Computed values

r2SCAN on HSE06 geometries gives the (Mg_Al + Cu_i) complex in sapphire (aluminum(III) oxide) (charge +1, spin 1/2, about C1 symmetry, nucleus: Mg with 6 O at 1.91 to 2.08 Å and 1 Cu at 2.20 Å, part of the defect, 2.2 Å from the atom with the most spin) (remark: the isotropic part lacks core polarization) an isotropic hyperfine constant a(²⁵Mg) of 1.22 MHz and a ²⁵Mg axial hyperfine parameter b (A∥ = a + 2b) of -0.20 MHz. r²SCAN gives an O atom (bonded to 2 In and 1 Ga; 3.50 Å from the defect) at interstitial H (charge +1; as a hydroxyl; nearest metals Ga at 2.6 Å, In at 2.7 Å, In at 2.8 Å, In at 2.9 Å and Zn at 3.3 Å) in a-InGaZnO (In:Ga:Zn = 5:1:6) (remark: such values missed their lab check; a learned potential made the glass) a ¹⁷O C_Q of 3.93 MHz and an EFG tensor asymmetry of 0.50. HSE06 on r2SCAN geometries predicts that an O atom (bonded to 4 Zn; 3.19 Å from the defect) at an O vacancy with one H 2.2 Å away (charge -1; as H on metal; the missing O was bonded to 4 Zn; the metals nearest to the vacant site are Zn at 1.6 Å, Zn at 1.6 Å, Zn at 1.9 Å, Zn at 2.3 Å and Zn at 3.4 Å) in amorphous oxide of In and Zn in the atomic ratio 1:5 (remark: such values missed their lab check; a learned potential made the glass; it may ionize in a larger cell; metals trap two of the electrons, and in HSE06 such forms are almost never as stable as charge +1) has a ¹⁷O C_Q of 1.81 MHz. optB88-vdW//rev-vdW-DF2 predicts that SiHCl3(ads) on CoSi2(111) with Si termination and a precoverage of 16.1 Si/nm² (cell cross-section 1.12 nm^2) (remark: the same calculation in rev-vdW-DF2 missed its lab check on clean surfaces) has a chemisorption or physisorption energy (negative if bound) of -0.46 eV and an adsorption energy penalty vs. the clean surface (positive = weaker binding) of 0.03 eV. PBEsol on HSE06 geometries predicts that the point defect Ir_Ga in gallium mononitride (charge -1, spin 3/2, about C3v symmetry, nucleus: Ga with 4 N at 1.93 to 1.95 Å, 6.38 Å from the atom with the most spin, mean of 6 alike) (remark: the isotropic part lacks core polarization) has an isotropic hyperfine parameter a(⁶⁹Ga) of 4.57 MHz and a ⁶⁹Ga anisotropic hyperfine parameter b (A∥ = a + 2b) of 0.20 MHz. r2SCAN molecular dynamics predicts that one impact of a neutral 25 eV He atom on rearranged a-Si3N4 + F + NH system (incident at 0° to the surface normal, trajectory 1.77 Å from H (height 0.7 Å above the top) and 1.30 Å from a top-level N, 0 K slab) (remark: not checked against measurements; one trajectory, not a mean; a learned potential made the glass) has a KE of reflected He of 13.57 eV, a retained energy fraction of reflected He of 54.3 %, an off-normal exit angle of the reflected He projectile of 57 degrees and an angle between the incident and final velocities of the scattered He of 123 degrees. r²SCAN predicts that an O atom (bonded to 3 Ga; 2.96 Å from the defect) at an O vacancy holding two H (charge +2; as one H on metal and a hydroxyl; the missing O was bonded to 3 Ga; nearest metals Ga at 1.8 Å, Ga at 1.8 Å, Ga at 2.3 Å, Ga at 2.9 Å and Ga at 3.3 Å) in am-Ga2O3 (remark: not checked against measurements; a learned potential made the glass; without the cell's charged background, about 0.2 eV higher per unit of positive charge; with the core hole its sign may differ) has a ΔEB(O 1s, initial state) with respect to the pristine-film O average of 0.26 eV and an O 1s BE shift (initial state only, same atom, defective minus pristine) of 0.17 eV. PBE0-D3(BJ)/SMD//B3LYP-D4 predicts that the aqueous cleavage of the Si-H bond of Si(SiH3)3-H (a cluster model of silicon) by F⁻ (1 further explicit water, etchant at 1 mol/L, associative path) (remark: this method missed its lab check; with so few waters the separated reactants lie too high, so the etchant seems too reactive) has a Gibbs free energy of association of the separated reactants into the reactant complex at 25 °C of 25.9 kJ/mol, a G_rel of the 1st TS (forming Si–F bond, 25 °C, zero at separated reactants) of 31.7 kJ/mol, a free energy ΔG of the reaction intermediate referenced to infinitely separated reactants (adduct, 25 °C) of 18.9 kJ/mol, a relative Gibbs energy of TS2 (Si-H cleavage and H transfer, 25 °C, separated reactants = 0) of 80.1 kJ/mol and a free energy of the product complex with respect to the isolated reactants at 25 °C of -23.4 kJ/mol. RPBE//rev-vdW-DF2 gives the cyclic adsorbate cyclo[CCH(O)CH2CH2CCHCHCH2] on a Rh(100) slab (remark: the same calculation in rev-vdW-DF2 missed its lab check) a formation energy referenced to gas-phase H2O, CH4 and H2 of 10.05 eV. r²SCAN predicts that an N vacancy with added H near the interface of SiO2 on the polar faces of GaN (3.9 Å into the GaN from interface 1, the Ga face, (0001), of GaN against SiO2) (remark: one site in one model; the passivant doesn't stay bonded at the defect; the same calculation in HSE06 missed its lab check) has a (+2/0) charge transition level above the VBM of GaN of 1.55 eV. r²SCAN predicts that niobium(III) nitride in Fm-3m (strained along the (111) plane normal, no lateral cell relaxation) (remark: in r2SCAN the structure is unstable, or nearly so, even before it's strained) has a Nb-N bond length (most elongated bond of this type) under a tensile strain of 51% of 2.634 Å, a Nb-N bond length (most elongated bond of this type) under a tensile strain of 54% of 2.662 Å, a Nb-N bond length (most elongated bond of this type) under a tensile strain of 57% of 2.691 Å and a Nb-N bond length (most elongated bond of this type) under a tensile strain of 60% of 2.719 Å. LAK on r2SCAN geometries predicts that an In atom (with a share of the trapped electrons; neighbours O at 2.16, 2.21, 2.22, 2.30 and 2.38 Å; nearest metal Ga at 2.72 Å; 2.41 Å from the defect) at an O vacancy (charge 0; the missing O was bonded to 2 In and 1 Ga; nearest metals Ga at 1.5 Å, In at 2.4 Å, In at 2.5 Å, Zn at 2.9 Å and Ga at 2.9 Å) in a-InGaZnO (In:Ga:Zn = 2:3:1) (remark: such values missed their lab check, which had only other elements; a learned potential made the glass) has a ¹¹⁵In NMR quadrupolar coupling parameter C_Q of 246 MHz and an EFG tensor asymmetry of 0.35. r2SCAN+rVV10 predicts that the band of the Ge-H stretch of GeH bonded to three Ge (one mode per cell) at the reacting site after the step PH3(g) → PH2* + H* (at the two atoms of one dimer (bare Ge and bare Ge)) on clean, 2×1-reconstructed (001) face of germanium (supercell cross-section 2.6 nm²) (remark: the product may have lower forms) has an ω_harm of 2054 cm⁻¹, a 0→1 transition wavenumber (Morse oscillator estimate) of 1972 cm⁻¹ and a harmonic freq. (deuterated, H → D) of 1462 cm⁻¹. ωB97M-V/SMD//B3LYP-D4 with no outer waters gives [Ce(NCS)(H2O)7]²⁺(aq) (dodecahedral, doublet, ligand bound by 1 N; ligand, in any protonation state: thiocyanate) a ligand N–Ce Wiberg bond order of 0.46, a minimum cerium–water Wiberg bond index of 0.29 and a maximum Ce–OH₂ Wiberg bond index of 0.32. HSE gives the point defect Os_Zr in monoclinic zirconium(IV) oxide in P21/c (charge +3, spin 1/2, about C1 symmetry, nucleus: O with 1 Os at 1.84 Å and 2 Zr at 2.33 to 2.34 Å, 1.84 Å from the atom with the most spin) an a_iso(¹⁷O) of -8.09 MHz, a ¹⁷O dipolar hyperfine coupling T (A∥ = a_iso + 2T) of -18.7 MHz, a ¹⁷O quadrupole coupling constant of -6.05 MHz, an asymmetry parameter of the electric-field-gradient (EFG) tensor of 0.47, a Voronoi atomic spin population ρ of 0.104 electrons and a s-projected spin magnetization within the atom's PAW sphere of 0.002 electrons. detailed balance with unit sticking on RPBE//rev-vdW-DF2 gives AlClF2 adsorbed on Al-terminated D023-ZrAl3(110) (remark: the same calculation in rev-vdW-DF2 missed its lab check on binding energies) a log10(kd/s⁻¹) for desorption at 200 °C of 0.0, a log10(kd/s⁻¹) for desorption at 300 °C of 3.0 and a log10(kd/s⁻¹) for desorption at 400 °C of 5.0. r²SCAN predicts that the point defect N_i in ordered Ga0.25Al0.75P in P-43m (ordered phase of the alloy) (remark: the spin is unsure; a lower state may be missing) has a N_unpaired (q = +2) of 1, a N_unpaired (q = 0) of 1, a N_unpaired (q = -1) of 0.0, a μ_N in the PAW sphere at defect charge state q = +2 of 0.26 Bohr magnetons and a μ_N in the PAW sphere at defect charge state q = 0 of 0.09 Bohr magnetons. rev-vdW-DF2 predicts that the band of the bend of OH bonded to Si (mixed with the Si-O stretch of OH bonded to Si; motion of the slab's own bonds; 5 modes per cell) at the reacting site after the step Sn-O-H* + HfCl4 → Sn-O-HfCl3* + HCl (earlier: SnCl4 binds at O-H and loses Cl as HCl, then H2O replaces the grafted group's Cl with OH, releasing HCl (three times)) on low-cristobalite SiO2(101) (single-silanol coverage: 4.9 nm⁻²) (supercell cross-section 1.6 nm²) (remark: not checked against measurements; the product may have lower forms) has an IIR per cell (E ⊥ surface) of 210 km/mol. PBEsol on HSE06 geometries gives Be on Al's site next to S on N's site in wurtzite AlN in P63mc (charge +1, spin 1/2, about Cs symmetry) a spin population summed over all Al atoms of 0.03 electrons, a spin population summed over all Be atoms of 0.01 electrons, a spin population summed over all N atoms of 0.92 electrons and a spin population summed over all S atoms of 0.04 electrons. r²SCAN gives elemental ruthenium in Fm-3m (sheared along [110] on (001), cell otherwise free to relax) (remark: this method missed its lab check; in r2SCAN an instability sets in before the peak) a τ_ideal (true shear stress, first peak) of 36.8 GPa and a ratio of ideal shear strength to shear modulus of 0.144. r2SCAN with semicore states gives an O atom (bonded to 1 In and 2 Ga at 1.86 to 2.17 Å) in amorphous oxide of In and Ga in the atomic ratio 1:2 (pristine structure from quench run 7) (remark: such values missed their lab check; a learned potential made the glass) a ¹⁷O C_Q of 4.50 MHz. LAK on r2SCAN geometries predicts that an O atom (bonded to 3 Ga; 3.80 Å from the defect) at an O vacancy holding one H (charge +1; as H on metal; the missing O was bonded to 1 In and 2 Ga; nearest metals Ga at 1.8 Å, Ga at 1.9 Å, In at 2.4 Å, Ga at 3.2 Å and Ga at 3.5 Å) in a-InGaZnO (In:Ga:Zn = 1:4:1) (remark: such values missed their lab check; a learned potential made the glass) has a ¹⁷O C_Q of 5.53 MHz. G0W0@ωB97X-D3(BJ)//ωB97X-D3(BJ) gives gaseous HfCp2F (name: bis(cyclopentadienyl)fluorohafnium) (remark: not checked against measurements) a negative of the energy of occupied level 19 relative to vacuum, counted from the highest, degenerate levels grouped of 38.7 eV. transition-state theory on r2SCAN+rVV10 predicts that a single Ag adatom at an A step (with a square microfacet) of Re(0001) (remark: this method missed its lab check on barriers) has a terrace hopping rate per path at 25 °C of 1.9e+10 s⁻¹ and a terrace hopping rate per path at 100 °C of 4.5e+10 s⁻¹. HSE06-D3(BJ)//r2SCAN+rVV10 predicts that the etch reaction HfF4(s) + 4 CH3COOH(g) → Hf(CH3COO)4(g) + 4 HF(g) of bulk HfF4 in C2/c (remark: only r2SCAN+rVV10 has a lab check's verdict) has a total reaction energy per atom removed of 2.74 eV. r2SCAN+rVV10 on rescaled rev-vdW-DF2 geometries predicts that substitutional Mg at the Si site 2.6 Å below the Si/Ti-terminated Ti5Si3(0001) surface (remark: the same calculation in rev-vdW-DF2 missed its lab check on pure metals; the slab may have a lower magnetic state; run without spin, though it may be magnetic) has an E_f(Mg_Si) with respect to solid Mg and Si of 3.36 eV. transition-state theory with Eckart tunneling on r2SCAN-D4//ωB97X-D3(BJ) gives the gas-phase oxygen transfer Ir(C2H4)(acac) + N2O → IrO(C2H4)(acac) + N2 (acac: acetylacetonate) (remark: the same calculation in ωB97M-V missed its lab check on rates; spin-contaminated; needs a change of spin, so may be far slower; strong spin-orbit coupling is left out; a far lower saddle may exist) a common logarithm of the limiting high-pressure second-order rate constant in cm³/(molecule·s) at 100 °C via the singlet pathway of -9.5, a common logarithm of the limiting high-pressure second-order rate constant in cm³/(molecule·s) at 200 °C via the singlet pathway of -9.9, a common logarithm of the limiting high-pressure second-order rate constant in cm³/(molecule·s) at 300 °C via the singlet pathway of -10.4 and a common logarithm of the limiting high-pressure second-order rate constant in cm³/(molecule·s) at 400 °C via the singlet pathway of -10.8. HSE06 on r2SCAN geometries gives a Zn atom (bonded to 5 O; 2.84 Å from the defect) at interstitial H (charge -1; as a hydroxyl; nearest metals Ga at 2.4 Å, Zn at 2.5 Å, In at 2.6 Å, Zn at 2.8 Å and Zn at 2.8 Å) in amorphous In-Ga-Zn oxide (In:Ga:Zn = 1:3:2) (remark: such values missed their lab check; a learned potential made the glass; metals trap two of the electrons, and in HSE06 such forms are almost never as stable as charge +1) an electric quadrupole interaction constant C_Q(⁶⁷Zn) of -21.3 MHz. binary-encounter-Bethe (BEB) theory on G0W0 levels//ωB97X-D3(BJ) gives gaseous SiI(OMe) (name: iodo(methoxo)silicon) (remark: this method missed its lab check) a total electron ionization (EI) cross-section maximum of 13.7 Å². HSE06 on r2SCAN geometries predicts that an O atom (neighbours In at 2.03 Å (which has 4 O), Zn at 2.07 Å (5 O), In at 2.08 Å (5 O); 2.81 Å from the defect) at an O vacancy (charge 0; the missing O was bonded to 4 In; nearest metals In at 2.0 Å, In at 2.1 Å, In at 2.5 Å, In at 2.7 Å and Ga at 3.4 Å) in a-InGaZnO (In:Ga:Zn = 4:1:1) (remark: such values missed their lab check; a learned potential made the glass) has a ¹⁷O C_Q of 6.22 MHz and an EFG tensor asymmetry of 0.50. r2SCAN-D4//ωB97X-D3(BJ) predicts that the reactant complex of the gas-phase insertion TaH3Cp2 + SiH2 → TaH2(SiH3)Cp2 (spin-zero state) (remark: not checked against measurements) has a ΔH_298 with respect to the isolated reactants of -130.0 kJ/mol. rev-vdW-DF2 gives RuSi(110) (CsCl type) with mixed Ru/Si termination and subsurface interstitial F (weakest-bound of 7 F_ads per cell (9.6 nm⁻²) taken to its lowest-energy site with depth between 2.15 and 4.3 Å, the rest remaining F_ads) a maximal host-lattice displacement u_max produced jointly by all F atoms in the cell of 1.11 Å and a total host strain energy E_strain from all F atoms in the cell of 7.02 eV.